Simulation summary

Sc-Hf compound Sc3Hf (Pmm2, No. 25) | r2SCAN meta-GGA (remark: metallic, and in good metals electrons carry most of the heat) | Pugh's ratio B/G 1.67 | longitudinal speed of sound 4.71 km s⁻¹ | sound velocity vT (shear mode) 2.72 km s⁻¹ | mean sound speed 3.02 km s⁻¹ | T_Debye 312 K | minimal lattice thermal conductivity (k_min) 0.68 W m-1 K-1
CoFe(PO4)2 (P21/m, No. 11) | r²SCAN+U | Pugh's ratio B/G 1.13 | longitudinal speed of sound 6.02 km s⁻¹ | sound velocity vT (shear mode) 3.83 km s⁻¹ | mean sound speed 4.21 km s⁻¹ | T_Debye 558 K | minimal lattice thermal conductivity (k_min) 1.5 W m-1 K-1